Computed values

Q: What does r²SCAN give for La4IrPtAg2 (space group P2/m)?
A: The plasma frequency ω_p is 3.27 eV, the root mean square (RMS) electron velocity on the Fermi surface is 4.00 ×10⁵ m/s, the product of resistivity and mean free path is 20.9 ×10⁻¹⁶ Ω m², the smallest principal plasma frequency is 2.99 eV, the max. plasma freq. is 3.68 eV and the ρλ product along the best axis is 16.6 ×10⁻¹⁶ Ω m².

Task: estimate the r²SCAN result for Ca2GeNi4Sb3 (space group P-4m2, tetragonal).
Answer: plasma frequency ω_p 4.52 eV, root mean square (RMS) electron velocity on the Fermi surface 5.29 ×10⁵ m/s, product of resistivity and mean free path 13.2 ×10⁻¹⁶ Ω m², smallest principal plasma frequency 3.66 eV, max. plasma freq. 4.89 eV and ρλ product along the best axis 11.4 ×10⁻¹⁶ Ω m²

Task: estimate the r²SCAN result for BaZn2 (space group C2/m).
Answer: plasma frequency ω_p 2.63 eV, root mean square (RMS) electron velocity on the Fermi surface 4.16 ×10⁵ m/s, product of resistivity and mean free path 32.9 ×10⁻¹⁶ Ω m², smallest principal plasma frequency 2.09 eV, max. plasma freq. 3.26 eV and ρλ product along the best axis 24.4 ×10⁻¹⁶ Ω m²

Task: estimate the r²SCAN result for Sc2NiPd (space group P4/mmm).
Answer: plasma frequency ω_p 6.21 eV, root mean square (RMS) electron velocity on the Fermi surface 6.36 ×10⁵ m/s, product of resistivity and mean free path 8.37 ×10⁻¹⁶ Ω m², smallest principal plasma frequency 6.19 eV, max. plasma freq. 6.26 eV and ρλ product along the best axis 8.27 ×10⁻¹⁶ Ω m²

Q: What does r²SCAN give for the manganese nickel silicide Mn4Ni5Si3 (space group Amm2, orthorhombic)?
A: The plasma frequency ω_p is 1.97 eV, the root mean square (RMS) electron velocity on the Fermi surface is 1.98 ×10⁵ m/s, the product of resistivity and mean free path is 28.1 ×10⁻¹⁶ Ω m², the smallest principal plasma frequency is 1.78 eV, the max. plasma freq. is 2.15 eV and the ρλ product along the best axis is 23.5 ×10⁻¹⁶ Ω m².

Q: What does r²SCAN give for the Pd-Pt-Au compound Pd3Pt2Au (space group P4/mmm, tetragonal)?
A: The plasma frequency ω_p is 5.77 eV, the root mean square (RMS) electron velocity on the Fermi surface is 3.84 ×10⁵ m/s, the product of resistivity and mean free path is 7.23 ×10⁻¹⁶ Ω m², the smallest principal plasma frequency is 5.16 eV, the max. plasma freq. is 6.05 eV and the ρλ product along the best axis is 6.44 ×10⁻¹⁶ Ω m².

Task: estimate the r²SCAN result for the titanium iridium germanide TiIrGe (space group P-62c, hexagonal).
Answer: plasma frequency ω_p 1.59 eV, root mean square (RMS) electron velocity on the Fermi surface 1.83 ×10⁵ m/s, product of resistivity and mean free path 38.3 ×10⁻¹⁶ Ω m², smallest principal plasma frequency 1.33 eV, max. plasma freq. 2.03 eV and ρλ product along the best axis 26.0 ×10⁻¹⁶ Ω m²

Q: What does r²SCAN+U+rVV10 give for the cesium thallium copper chloride Cs2TlCu2Cl6 (space group C2/m, monoclinic)?
A: The plasma frequency ω_p is 1.49 eV, the root mean square (RMS) electron velocity on the Fermi surface is 3.11 ×10⁵ m/s, the product of resistivity and mean free path is 71.1 ×10⁻¹⁶ Ω m², the smallest principal plasma frequency is 0.67 eV, the max. plasma freq. is 2.03 eV and the ρλ product along the best axis is 37.9 ×10⁻¹⁶ Ω m².

Q: What does r²SCAN give for the Y-Zr compound YZr5 (space group P-62m, hexagonal)?
A: The plasma frequency ω_p is 2.99 eV, the root mean square (RMS) electron velocity on the Fermi surface is 3.53 ×10⁵ m/s, the product of resistivity and mean free path is 21.7 ×10⁻¹⁶ Ω m², the smallest principal plasma frequency is 2.49 eV, the max. plasma freq. is 3.21 eV and the ρλ product along the best axis is 19.9 ×10⁻¹⁶ Ω m².

Task: estimate the r²SCAN result for the nickel arsenide Ni5As (space group C2/m, monoclinic).
Answer: plasma frequency ω_p 2.32 eV, root mean square (RMS) electron velocity on the Fermi surface 1.47 ×10⁵ m/s, product of resistivity and mean free path 15.0 ×10⁻¹⁶ Ω m², smallest principal plasma frequency 1.98 eV, max. plasma freq. 2.63 eV and ρλ product along the best axis 12.3 ×10⁻¹⁶ Ω m²

Task: estimate the r²SCAN result for YMg3Pt2 (space group C2/m).
Answer: plasma frequency ω_p 3.95 eV, root mean square (RMS) electron velocity on the Fermi surface 5.27 ×10⁵ m/s, product of resistivity and mean free path 18.5 ×10⁻¹⁶ Ω m², smallest principal plasma frequency 2.96 eV, max. plasma freq. 4.64 eV and ρλ product along the best axis 13.5 ×10⁻¹⁶ Ω m²

Task: estimate the r²SCAN result for the Cu-Ag compound Cu7Ag (space group P-1, triclinic).
Answer: plasma frequency ω_p 8.45 eV, root mean square (RMS) electron velocity on the Fermi surface 10.9 ×10⁵ m/s, product of resistivity and mean free path 7.65 ×10⁻¹⁶ Ω m², smallest principal plasma frequency 8.11 eV, max. plasma freq. 8.69 eV and ρλ product along the best axis 7.32 ×10⁻¹⁶ Ω m²